DFT results

DFT (r2SCAN) run on Zr6BiSb (space group Pm-3, no. 200) finished: colour CIELAB (L*) = 79, colour CIELAB (a*) = -2, colour CIELAB (b*) = 9, colour CIELAB (C*) = 9
DFT (r2SCAN) run on TiNi4Pt3 (space group I4/mmm, no. 139) finished: electrons per atom (filled shells, Ti 3d) = 2.9, band centre from the Fermi level (filled shells, Ti 3d) = -2.81 eV, electrons per atom (filled shells, Ni 3d) = 8.8, band centre from the Fermi level (filled shells, Ni 3d) = -1.79 eV, electrons per atom (filled shells, Pt 5d) = 9.0, band centre from the Fermi level (filled shells, Pt 5d) = -3.89 eV
DFT (r2SCAN) run on MgRh4Zn2Sn (space group R-3m, no. 166) finished: reflectance (450 nm) = 53 %, reflectance (550 nm) = 53 %, reflectance (633 nm) = 52 %, reflectance (650 nm) = 52 %
DFT (r2SCAN) run on MgCu5In7 (space group Imm2, no. 44) finished: field gradient Vzz (Mg) = -0.82 ×10²¹ V/m², field gradient's asymmetry (Mg) = 0.13, quadrupole coupling size (Mg) = 3.97 MHz, highest NQR line (Mg) = 1.19 MHz
r2SCAN+rVV10 run on K2NaScAs2 (space group Ibam, no. 72) finished: electron density of states mass = 1.7 m_e, effective density of conduction states at 300 K = 5.5e+19 per cm³, distance to the next conduction band = 0.01 eV, hole mass = 1.1 m_e, hole density of states mass = 2.3 m_e, effective density of valence states at 300 K = 9e+19 per cm³
DFT (r2SCAN) run on Mg9In2Al (space group P4/mmm, no. 123) finished: plasma frequency = 7.44 eV, rms Fermi velocity = 11.0 ×10⁵ m/s, resistivity times mean free path = 10.1 ×10⁻¹⁶ Ω m², lowest plasma frequency = 7.10 eV, highest plasma frequency = 7.61 eV, resistivity times mean free path along best axis = 9.74 ×10⁻¹⁶ Ω m²
hybrid DFT (HSE06) run on Li3CuAt4 (space group I-42m, no. 121) finished: computed band gap = 3.20 eV
r2SCAN+rVV10 run on CeHICl (space group P-3m1, no. 164) finished: effective density of valence states at 300 K = 1.1e+20 per cm³, distance to the next valence band of its spin = 0.08 eV, distance to the valence top of the other spin = 1.78 eV
r2SCAN shifted to the HSE06 gap run on dilithium peroxide (Li2O2) (space group Cmce, no. 64) finished: onset of direct absorption at 1 per μm = 5.82 eV, computed onset above band gap = 0.53 eV, onset of direct absorption at 10 per μm = 6.19 eV, direct absorption at 589 nm = 0.00 per μm, efficiency of an ideal solar cell 0.5 μm thick by direct absorption = 0.0 %
r2SCAN+rVV10 run on Na3Y2USe6 (space group C2/m, no. 12) finished: hole mass (along a) = 11 m_e, hole mass (along b) = 12 m_e
DFT (r2SCAN) run on Ru2WAl (space group Fm-3m, no. 225) finished: states at the Fermi level = 0.85 per eV per atom
DFT (r2SCAN) run on Ti5MoRu4 (space group P4/mmm, no. 123) finished: volume = 14.7 Å³/atom